First-principles data

formula; symmetry; system; functional; remark; result; measured
unsupported 8-cation-layer (101) slab cleaved from ferroelectric o-ZrO2 (Pca21); -; c as polar axis, peroxo groups on both surfaces from 3 additional O per 37 Å² on each; one-shot HSE06 on r²SCAN+rVV10 orbitals and geometries; not checked against measurements; "energy of the crystal that it was cut from relative to the bulk monoclinic (P21/c) phase 62.4 meV per cation; change in ionisation energy from the bare film (from the bulk band edge, mean of both faces) 1.27 eV"; -
Al(N,N'-diisopropylacetamidinato)(CH3) on Al/Co-terminated CoAl(110); -; iPr-amd: N,N'-diisopropylacetamidinate; rev-vdW-DF2; some starts fell apart, so it may be short-lived; "shortest bond from adsorbate Al to surface Co 2.37 Å; shortest bond from adsorbate Al to surface Al 2.89 Å; shortest bond from adsorbate N to surface Al 2.22 Å; longest Al-C bond length within the adsorbate 2.46 Å; longest C-C bond length within the adsorbate 1.53 Å; longest Al-N bond length within the adsorbate 2.04 Å"; -
breaking of the Si-Si bond by OH⁻ in aqueous solution (silicon below its native oxide modeled as the cluster Si(OSiH3)(SiH3)2-SiH3); -; plus 3 explicit H2O, etchant conc. 1 M, proceeding associatively; PBE0-D3(BJ)/SMD//B3LYP-D4; "this method missed its lab check; rough, as its top isn't a saddle"; "Gibbs energy barrier at 25 °C (largest rise from the reactants or any minimum reached first) 40.5 kJ/mol; log10 of the Eyring rate per bond in s⁻¹ (25 °C, 1 mol/L of etchant) 5.7"; -
W(110) (clean surface); -; inhibitor layer of hexafluoroacetylacetone (enol) (bound by Hhfac → C5HO2F6* + ½ H2), supercell area of 1.48 nm²; rev-vdW-DF2//r²SCAN+rVV10; r2SCAN+rVV10 missed its lab check on layers' densities and losses; saturation coverage (until sites run out or further molecules gain over 2.0 eV less than the first) 2.0 molecules per nm²; -
an adatom of K on free-standing monolayer 1T-PtS2; -; -; HSE06; such sites, shapes and spins missed their lab check; "net spin moment (charge +1) 0.0 μB; distance from the K atom to its nearest neighbour, S (charge +1) 3.31 Å; height of the K atom above the sheet's outer atomic plane (charge +1) 2.61 Å; Bader charge of the K atom (charge +1) 0.93 e; net spin moment (charge 0) 1 μB; distance from the K atom to its nearest neighbour, S (charge 0) 3.10 Å"; -
an adlayer of SiF on Si-terminated TiSi(210) (axes b < c < a); -; 0.97 nm² cell; optB88-vdW//rev-vdW-DF2; not checked against measurements; "mean formation energy per adsorbate (1.0 per nm², against HF(g), SiH4(g) and H2(g)) -1.12 eV; mean formation energy per adsorbate (6.2 per nm², against HF(g), SiH4(g) and H2(g)) -1.47 eV; mean formation energy per adsorbate (8.2 per nm², against HF(g), SiH4(g) and H2(g)) -1.44 eV; mean formation energy per adsorbate (10.3 per nm², against HF(g), SiH4(g) and H2(g)) -1.41 eV; mean formation energy per adsorbate (12.3 per nm², against HF(g), SiH4(g) and H2(g)) -1.28 eV; mean formation energy per adsorbate (13.3 per nm², against HF(g), SiH4(g) and H2(g)) -1.18 eV"; -
a-In–Ga–Zn–O with cation ratio In:Ga:Zn = 1:1:2; -; "O atom (bonded to 2 In, 1 Ga and 1 Zn; 3.99 Å from the defect) at an O vacancy (charge 0; the missing O was bonded to 3 In and 1 Zn; nearest metals In at 1.8 Å, Zn at 1.8 Å, In at 2.2 Å, In at 2.9 Å and Zn at 3.7 Å)"; r2SCAN; "not checked against measurements; a learned potential made the glass; with the core hole its sign may differ"; "initial-state O 1s binding-energy shift (relative to its element's mean in the defect-free film) 0.04 eV; initial-state O 1s binding-energy shift (relative to the same atom without the defect) -0.15 eV"; -
bare Ru(0001) slab; -; "Mo atom (in MoO2; bonded to 2 O, and to 2 Ru of the surface) of the adsorbed product of the step MoO2Cl* → MoO2* + Cl* (earlier: MoO2Cl2 dissociates at its bond to Cl), adsorbate coverage of 0.99 per nm²"; RPBE ΔSCF on r²SCAN+rVV10 geometries; "not checked against measurements; the product may have lower forms; less sure for a transition metal in a compound"; core-level Mo 3d5/2 binding-energy shift (relative to Mo bonded to 2 O and 2 Cl in gaseous MoO2Cl2, after adding the adsorbate-free surface's work function) -5.69 eV; -
monoclinic hafnium oxide; #14; Hf-site Re, net magnetization 0 μB (q = -3), 1 μB (q = -4), metastable geometry for q = -3; DD-r²SCAN; "one charge is never the lowest (negative U); a lower electronic state was found; such values missed their lab check"; emission width at 0 K (electron capture at charge -3) 0.51 eV; -
CoSi; P213; -; PBEsol on rescaled r²SCAN geometries; -; energy of formation -0.74 eV/atom; formation enthalpy = -100.4 kJ/mol (298 K)
non-crystalline Ga2O3; -; "O atom (bonded to 3 Ga; 2.53 Å from the defect) at an O vacancy holding one H (charge -1; as H on metal; the missing O was bonded to 3 Ga; nearest metals Ga at 1.8 Å, Ga at 1.9 Å, Ga at 2.4 Å, Ga at 3.3 Å and Ga at 3.6 Å)"; r2SCAN; "not checked against measurements; a learned potential made the glass; metals trap two of the electrons, and in HSE06 such forms are almost never as stable as charge +1; without the cell's charged background, about 0.2 eV higher per unit of positive charge; with the core hole its sign may differ"; "initial-state O 1s binding-energy shift (relative to its element's mean in the defect-free film) 0.11 eV; initial-state O 1s binding-energy shift (relative to the same atom without the defect) 0.13 eV"; -
3C-SiC (F-43m) with P on 0.926% of the Si sites (4.5×10²⁰ cm⁻³); -; periodic array of neutral dopants, at the undoped r2SCAN lattice, no spin-orbit coupling; TASK on r²SCAN geometries; the same calculation in HSE06 missed its lab check; theoretical change in the band gap on doping (between the host-like band edges) -0.021 eV; -
a 3-atom Ti cluster on α-cristobalite SiO2(101) with 4.9 F per nm²; -; lowest flat-lying form; r²SCAN+rVV10; the flat form isn't level; "shortest Ti-Ti distance within the cluster 2.41 Å; shortest distance to a surface F atom 2.04 Å; net Bader charge on the cluster 1.66 e; net Hirshfeld spin moment on the cluster 2.0 μB; adhesion energy against the free cluster frozen in this shape (positive if bound) 3.01 eV"; -
the gas-phase dissociation ReCl5 → ReCl4 + Cl; -; -; ωB97M-V//ωB97X-D3(BJ); not checked against measurements; bond dissociation energy at 0 K 2.54 eV; -
elementary step CH3C(N)NCHO* + O* → CH3C(N)NCO* + OH* on Cu(111); -; -; harmonic transition-state theory on optB88-vdW//rev-vdW-DF2; the same calculation in rev-vdW-DF2 missed its lab check on barriers; "log10 of the forward rate constant in s⁻¹ (200 °C, per site at unit coverages) -0.2; log10 of the forward rate constant in s⁻¹ (300 °C, per site at unit coverages) 2.1; log10 of the forward rate constant in s⁻¹ (400 °C, per site at unit coverages) 3.8; log10 of the backward rate constant in s⁻¹ (300 °C, per site at unit coverages) -0.4"; -
Ca-substituted wurtzite ZnO (25% cation-site substitution); -; (0001) thin film under -3% biaxial strain, one quasirandom Zn36Ca12O48 supercell; r²SCAN+rVV10; -; "density 4.969 g/cm³; effective polar phonon frequency (perpendicular to c) 398 cm-1; effective polar phonon frequency (along c) 379 cm-1"; -
Be-substituted polar orthorhombic ZrO2 with Be on 3.12% of cation sites and 1.56% of the O sites vacant to compensate it; -; 0 GPa, Zr31BeO63 quasirandom supercell, single configuration, single domain, 1-axis on the long axis, 3-axis on the polarization vector as defined from cubic fluorite; r2SCAN; "not checked against measurements; uncertain, as one strain is very soft"; "piezoelectric constant d33 -4.4 pm/V; piezoelectric constant d31 -2.4 pm/V; piezoelectric constant d32 -4.3 pm/V; piezoelectric constant d15 -0.7 pm/V; piezoelectric constant d24 9.4 pm/V"; -
non-crystalline TiO2 with 4.1 surface OH groups per square nanometer; -; "bis(ethylcyclopentadienyl)ruthenium adsorbed on a full inhibitor layer of bis(dimethylamino)dimethylsilane (bound by SiMe2(NMe2)2 + H* → SiC4H12N* + C2H7N; 2.0 per nm²), less one molecule per cell,, supercell area of 1.46 nm²"; rev-vdW-DF2//r²SCAN+rVV10; "not checked against measurements; one patch of a glass that a learned potential made"; molecular adsorption energy (negative if bound) -0.90 eV; -
Nb-Sn compound NbSn2; #70; structure optimized with r2SCAN, axes chosen so that c > b > a; HSE06; -; "product ρλ of resistivity and mean free path (constant mean free path, along a) 21.7 ×10⁻¹⁶ Ω m²; product ρλ of resistivity and mean free path (constant mean free path, along b) 17.2 ×10⁻¹⁶ Ω m²; product ρλ of resistivity and mean free path (constant mean free path, along c) 27.8 ×10⁻¹⁶ Ω m²; product ρλ of resistivity and mean free path (constant mean free path, from the conductivity's mean over directions) 21.4 ×10⁻¹⁶ Ω m²"; -
CH2 adsorbed on bare NiAl(110); -; coverage 1.08 per nm², intact; r²SCAN+rVV10; -; "deformation energy of the surface 0.18 eV; deformation energy of the adsorbate 0.48 eV; interaction energy of the deformed adsorbate and surface -4.16 eV; nonlocal dispersion term of the adsorption energy -0.15 eV; zero-point energy change on adsorption 0.15 eV; highest harmonic wavenumber of the adsorbate 3095 cm-1"; -
single Li adatom on free-standing graphene containing a reconstructed V2(555-777) divacancy; -; -; HSE06+rVV10 on r²SCAN+rVV10 geometries; the same calculation in r2SCAN+rVV10 missed its lab check; "binding energy (at its deepest site, against the free atom, positive if bound) 2.73 eV; energy relative to the free atom (at the transition state for passing through) 0.08 eV; energy relative to an adatom on the pristine sheet (at its deepest site) -1.40 eV; energy relative to an adatom on the pristine sheet (at the transition state for passing through) 1.40 eV"; -
gaseous Nb(O)Me; -; name: methyloxoniobium; ωB97M-V//ωB97X-D3(BJ); -; "Nb 4d share of the orbital emptied by vertical ionization 47 %; Nb 5s share of the orbital emptied by vertical ionization 41 %; share of the orbital emptied by vertical ionization that lies outside the free atoms' occupied shells 6 %; root-mean-square radius of the orbital emptied by vertical ionization 1.7 Å"; -
Si(100)-(2×1) slab fully Cl-capped at the dimers, one Cl per dimer atom; -; "etch step (*Ge)2(*SiCl)SiCl → the surface without it + SiCl2(g) (SiCl2 leaving, with its neighbour's Cl; Ge in place of two of the site's Si neighbours), cell area 1.18 nm²"; RPBE//r²SCAN+rVV10; "not checked against measurements; for the first to leave a perfect terrace"; reaction energy (to the adsorbed products, before desorption) 3.95 eV; -
amorphous GaZnO_x (Ga/Zn = 5/1); -; "H atom (neighbours Ga at 1.61 Å (which has 4 O), Ga at 1.98 Å (4 O); nearest O at 2.44 and 2.60 Å) at an O vacancy holding one H (charge +1; as H on metal; the missing O was bonded to 3 Ga; nearest metals Ga at 1.8 Å, Ga at 2.2 Å, Ga at 2.4 Å, Ga at 3.3 Å and Ga at 3.5 Å)"; HSE06 on r²SCAN geometries; "such values missed their lab check, which had only other elements; a learned potential made the glass"; "quadrupole coupling C_Q of ²H 0.061 MHz; field-gradient asymmetry η 0.40"; -